Simulation summary

## subsurface phosphorus occupying an interstitial position in Si-terminated NbSi$_{2}$(10$\bar{1}$2), energetically most favourable site up to 2.15 Å into the slab, at 1.0 P atoms per square nanometre
rev-vdW-DF2 results
remark: a host atom moved far off its site; metastable, as a structure with a displaced host atom lies over 1 eV lower
maximum host-atom displacement Δr$_{max}$: 1.48 Å
elastic strain energy stored in the host lattice: 3.92 eV

## interstitial H in the Mo(100) subsurface, energetically most favourable site up to 2.15 Å into the slab, at 1.3 H atoms per square nanometre
rev-vdW-DF2 results
maximum host-atom displacement Δr$_{max}$: 0.28 Å
elastic strain energy stored in the host lattice: 0.28 eV

## transition-state structure for H diffusing into NiAl(100) (Al termination), most weakly bound H adatom at a coverage of 10.6 atoms/nm² (7 per cell), the rest remaining adsorbed, between its most stable surface site and its most stable subsurface site within 2.15 Å of the surface
rev-vdW-DF2 results
Δr$_{max}$ of the host atoms (due to all H in the cell): 0.37 Å
energy needed to deform the host lattice to accommodate all H atoms in the cell: 0.62 eV

## interstitial F in the subsurface of Al/Co-terminated CoAl(110), 3 F* per cell, areal density 4.4 nm⁻², weakest-binding one moved to its minimum-energy site in the first 2.15 Å under the surface, other F* staying adsorbed
rev-vdW-DF2 results
Δr$_{max}$ of the host atoms (due to all F in the cell): 0.55 Å
energy needed to deform the host lattice to accommodate all F atoms in the cell: 1.80 eV

## F penetration TS at NiSi(010) (Ni/Si-terminated), b shortest, c longest axis, 1.7 F atoms/nm², between the most stable site up to 2.15 Å below the surface and the most stable one 2.15–4.3 Å below
rev-vdW-DF2 results
remark: the saddle leads to a state with a displaced host atom
maximum host-atom displacement Δr$_{max}$: 1.02 Å
elastic strain energy stored in the host lattice: 2.98 eV

## atomic O on the Si-terminated hexagonal MoSi2(10-11) surface, O at 1.4 at./nm², strongest binding site
rev-vdW-DF2 results
maximum host-atom displacement Δr$_{max}$: 0.15 Å
elastic strain energy stored in the host lattice: 0.12 eV

## atomic B on the Si-terminated MnP-type RhSi(011) surface, axes b < a < c, 1.3 B atoms/nm², most stable site
rev-vdW-DF2 results
maximum host-atom displacement Δr$_{max}$: 0.41 Å
elastic strain energy stored in the host lattice: 1.02 eV

## the transition state for diffusion of P into the Si-terminated CoSi2(111) surface, 2.0 P atoms/nm², between its most stable site on the surface and that up to 2.58 Å deep
rev-vdW-DF2 results
remark: the saddle leads to a state with a displaced host atom
maximum host-atom displacement Δr$_{max}$: 0.79 Å
elastic strain energy stored in the host lattice: 1.82 eV

## S(ads) on the Pd (100) facet, S at 1.6 at./nm², strongest binding site
rev-vdW-DF2 results
maximum host-atom displacement Δr$_{max}$: 0.08 Å
elastic strain energy stored in the host lattice: 0.08 eV

## transition state for diffusion of O into the Si-terminated C49-TiSi2(021) surface, axes a < c < b, the most weakly bound atom of an adsorbed layer of 4.9 O atoms/nm² (4 per cell), with the others left on the surface, between its most stable site up to 2.37 Å deep and that 2.37 to 4.73 Å deep
rev-vdW-DF2 results
remark: the real surface would probably be partly covered by its own adatoms
Δr$_{max}$ of the host atoms (due to all O in the cell): 0.38 Å
energy needed to deform the host lattice to accommodate all O atoms in the cell: 2.20 eV

## subsurface fluorine occupying an interstitial position in Si-terminated TaSi$_{2}$(10$\bar{1}$2), F coverage 4.9 atoms/nm² (5 per cell), most weakly bound atom at its most stable site 2.15–4.3 Å below the surface, the rest staying adsorbed
rev-vdW-DF2 results
remark: a host atom moved far off its site
Δr$_{max}$ of the host atoms (due to all F in the cell): 1.33 Å
energy needed to deform the host lattice to accommodate all F atoms in the cell: 2.60 eV

## interstitial S in the Ta(110) subsurface, 1.6 sulfur atoms per nm², in the most stable of the sites lying 2.15 to 4.3 Å under the surface
rev-vdW-DF2 results
maximum host-atom displacement Δr$_{max}$: 0.73 Å
elastic strain energy stored in the host lattice: 2.52 eV

## subsurface interstitial O under the Ru(10-10) surface, the most weakly bound atom of an adsorbed layer of 4.3 O atoms/nm² (3 per cell), with the others left on the surface, most stable site up to 2.15 Å deep
rev-vdW-DF2 results
Δr$_{max}$ of the host atoms (due to all O in the cell): 1.09 Å
energy needed to deform the host lattice to accommodate all O atoms in the cell: 2.35 eV

## the transition state for diffusion of C into the Si/Ti-terminated TiSi(210) surface, axes b < c < a, 1.0 C atoms/nm², between its most stable site on the surface and that up to 2.15 Å deep
rev-vdW-DF2 results
maximum host-atom displacement Δr$_{max}$: 0.35 Å
elastic strain energy stored in the host lattice: 0.83 eV

## subsurface interstitial H under the TiN(100) surface, 1.4 H atoms/nm², most stable site up to 2.15 Å deep
rev-vdW-DF2 results
maximum host-atom displacement Δr$_{max}$: 0.26 Å
elastic strain energy stored in the host lattice: 0.79 eV

## N penetration TS at CoSi(100) (Co/Si-terminated), most weakly bound N adatom at a coverage of 5.1 atoms/nm² (4 per cell), the rest remaining adsorbed, between its most stable surface site and its most stable subsurface site within 2.15 Å of the surface
rev-vdW-DF2 results
remark: the saddle leads to a state with a displaced host atom
Δr$_{max}$ of the host atoms (due to all N in the cell): 1.46 Å
energy needed to deform the host lattice to accommodate all N atoms in the cell: 2.36 eV

## transition-state structure for N diffusing into IrSi(011) (Si termination), axes b < a < c, the most weakly bound atom of an adsorbed layer of 5.1 N atoms/nm² (4 per cell), with the others left on the surface, between its most stable site on the surface and that up to 2.15 Å deep
rev-vdW-DF2 results
remark: the layer reconstructs the surface, and other reconstructions may be lower; a whole plane shifted sideways, so it may depend on the slab's size; the saddle leads to a state with another adatom moved
Δr$_{max}$ of the host atoms (due to all N in the cell): 1.38 Å
energy needed to deform the host lattice to accommodate all N atoms in the cell: 5.40 eV